AlZn₃Ni₄ (I4/mmm, #139), P = 5 GPa | HSE | calculated energy gap 0.00 eV
ZnS (R3m, #160), at the lattice parameters of ZnSe | HSE | calculated energy gap 2.78 eV; vs lab value: unstrained ZnS (phase not stated): band gap = 3.6 eV (300 K)
ordered In₀.₂₅Ga₀.₇₅As (Amm2, #38) | HSE | calculated energy gap 0.73 eV; vs lab value: In0.25Ga0.75As (alloy, F-43m): band gap = 1.18 eV (film, strained on GaAs, optical measurement)
Cu₄Pd (I4/m, #87), uniaxially strained by +2.25% along [001] | HSE12s | calculated energy gap 0.00 eV
Zn₃Sr₂BaO₆ (C2, #5), P = 4.5 GPa | DD-r²SCANH | calculated energy gap 5.21 eV
Ti2W (Cmcm) | OFR2 | calculated energy gap 0.00 eV
Zn₃HgMg₂S₆ (P3m1, #156) | evGW0@r²SCAN | calculated energy gap 2.26 eV
Sn₂PtFeNb₂ (I-42d, #122), biaxial ε_∥ = +3%, (100) plane | r²SCANh | calculated energy gap 1.14 eV